Simulation summary

Ge2SeS3 (Cm), (40-1) surface, ending in S over Se, from the bulk band edges
functional: hybrid DFT (HSE06)
VBM depth below vacuum: 6.8 eV

Ca₅SrO₆ (C2/m, no. 12), point defect V_{O}, 8j site at (0.24, 0.33, 0.75)
functional: hybrid DFT (HSE06)
remark: further charges may be stable
(+2/+1) defect level above the top of the valence band: 2.26 eV
(+2/+1) defect level below the bottom of the conduction band: 2.93 eV
(+1/0) defect level above the top of the valence band: 3.93 eV
(+1/0) defect level below the bottom of the conduction band: 1.26 eV

Tb₃WO₉B (P6₃, no. 173), point defect Oᵢ
functional: r2SCAN with HSE06 band edges
number of unpaired electrons in the +2 charge state: 0.00
number of unpaired electrons in the +1 charge state: 1
number of unpaired electrons in the 0 charge state: 0.00
number of unpaired electrons in the -2 charge state: 0.00

FeSi₆₄(110) surface (P-43m, no. 215), top layer 16 Si, then FeSi₁₆
functional: DFT (r2SCAN)
vacuum work function: 4.9 eV

CoCaTe₂O₈(111) surface (Cmmm, no. 65), top layer half a plane of CoO₂, then O, from the bulk band edges
functional: r2SCAN+U
electron affinity χ: 6.0 eV

rock salt calcium oxide, point defect F_{O}, in the growth regime where the defect forms most readily
functional: r2SCAN with HSE06 band edges
remark: further charges may be stable
midgap formation energy: -1.13 eV

Y₃LaAs₄(110) surface (Cmmm, no. 65), top layer half a plane of LaY, then 2 As
functional: r2SCAN+rVV10
direction-averaged surface stress (tensile positive): -0.3 N/m

RbI3 (Pnma), O on I's site, site 4c at 0.34 0.25 0.35
functional: r2SCAN+rVV10 with HSE06 band edges
zero-phonon line energy E_ZPL for capture of an electron by the defect with charge 0: 1.48 eV
Franck-Condon shift dFC for capture of an electron by a center of charge 0: 0.39 eV
mean phonon energy of the q → q − 1 electron-capture transition with q = 0: 11 meV
lower bound on the Huang–Rhys factor S for electron capture in charge state 0: 36.4
classical barrier for nonradiative electron capture in the 0 charge state: 0.76 eV
PL band maximum ħω_max for radiative capture of a CBM electron in charge state 0: 1.09 eV

ordered Cd₀.₇₅Zn₀.₂₅Se (P-43m, no. 215), point defect Seᵢ
functional: r2SCAN+rVV10 with HSE06 band edges
(+1/0) defect level above the top of the valence band: 0.36 eV
(+1/0) defect level below the bottom of the conduction band: 1.34 eV

C₁₂H₈N₄S₄Zn(110) surface (C2/c, no. 15), top layer H, then S (out of CS), S, C (out of CS), S and C, from the bulk band edges
functional: hybrid DFT (HSE06)
electron affinity χ: 2.5 eV

SnCdCu₂Te₃Se(010) surface (Cm, no. 8), top layer CdSnTeSe, then Cu and, on the other side, top layer Cu, then 2 Te
functional: r2SCAN+rVV10
average surface energy: 0.51 J m-2
mean tensile surface stress averaged over in-plane directions: 0.7 N/m

Hf₃Ge₀.₅Si₁.₅ (P4/mbm, no. 127), random alloy
functional: DFT (r2SCAN)
formation energy per atom: -0.8 eV/atom